Simulation summary

Within rev-vdW-DF2, LuCl3 (Pmmn, No. 59) is found to have an energy at which optical absorption first reaches 10 per micrometre of 4.228 eV, a reflectance R at λ = 589 nm of 11.39 %, a 589 nm refractive index of 2.019, an extinction coefficient at 589 nm of 0.000, a 193 nm refractive index of 2.180 and an extinction coefficient at 193 nm of 0.662.
NaLiRaSnSe4 (I-4) (-2.4% biaxial strain in the (001) plane) was studied in r2SCAN meta-GGA, where its energy at which optical absorption first reaches 10 per micrometre equals 3.011 eV, its reflectance R at λ = 589 nm equals 18.95 %, its 589 nm refractive index equals 2.542, its extinction coefficient at 589 nm equals 0.000, its 193 nm refractive index equals 1.965 and its extinction coefficient at 193 nm equals 1.699.
Cs4NaLiB2P4 (Cm, No. 8) was studied in GW (G₀W₀@HSE06), where its energy at which optical absorption first reaches 10 per micrometre equals 3.550 eV, its reflectance R at λ = 589 nm equals 14.76 %, its 589 nm refractive index equals 2.248, its extinction coefficient at 589 nm equals 0.000, its 193 nm refractive index equals 1.748 and its extinction coefficient at 193 nm equals 1.206.
AgYS2O8 (C2/m, No. 12) was studied in r²SCAN0, where its energy at which optical absorption first reaches 10 per micrometre equals 8.691 eV, its reflectance R at λ = 589 nm equals 4.845 %, its 589 nm refractive index equals 1.565, its extinction coefficient at 589 nm equals 0.000, its 193 nm refractive index equals 1.692 and its extinction coefficient at 193 nm equals 0.000.
La2ScAlO6 (I4/m, No. 87) (at the lattice parameters of La2LuAlO6) was studied in DFT (PBEsol), where its energy at which optical absorption first reaches 10 per micrometre equals 4.459 eV, its reflectance R at λ = 589 nm equals 16.30 %, its 589 nm refractive index equals 2.354, its extinction coefficient at 589 nm equals 0.000, its 193 nm refractive index equals 2.530 and its extinction coefficient at 193 nm equals 1.210.
Sr2SnO4 (Fddd, No. 70) was studied in DFT (PBEsol), where its energy at which optical absorption first reaches 10 per micrometre equals 3.576 eV, its reflectance R at λ = 589 nm equals 12.07 %, its 589 nm refractive index equals 2.065, its extinction coefficient at 589 nm equals 0.000, its 193 nm refractive index equals 2.059 and its extinction coefficient at 193 nm equals 0.802.
SrP3 (C2/m, No. 12) was studied in MVS (remark: doubtful: so small a gap may close between the k-points), where its energy at which optical absorption first reaches 10 per micrometre equals 1.940 eV, its reflectance R at λ = 589 nm equals 31.11 %, its 589 nm refractive index equals 3.440, its extinction coefficient at 589 nm equals 0.512, its 193 nm refractive index equals 2.084 and its extinction coefficient at 193 nm equals 2.132.
Within r²SCAN+D3(BJ), C5N4 (R3c, No. 161) ((11-20) in-plane biaxial strain of +3%) is found to have an energy at which optical absorption first reaches 10 per micrometre of 6.486 eV, a reflectance R at λ = 589 nm of 7.144 %, a 589 nm refractive index of 1.730, an extinction coefficient at 589 nm of 0.000, a 193 nm refractive index of 2.587 and an extinction coefficient at 193 nm of 0.111.